Calculated properties

crystal & case & theory & remark & stretched Rh-Cl bond length in the TS geometry (bond breaking) [angstrom] & ν‡ (magnitude of the imaginary frequency, fixed slab) [cm⁻¹] & transition-state net Bader charge of the adsorbate [e] & ZPE correction to E$_{a}$,fwd [eV] \\
\hline
RhCl(CO)$_{2}$* → Rh(CO)$_{2}$* + Cl* on Rh(111) already carrying 7.9 × 10¹⁴ CO/cm² & supercell area of 1.01 nm² & rev-vdW-DF2 & the barrier may be too high, as the path starts above the reactants' lowest state; the layer rearranges into a higher form than its reference, and a lower one may exist & 2.84 & 29 & -0.01 & -0.02 \\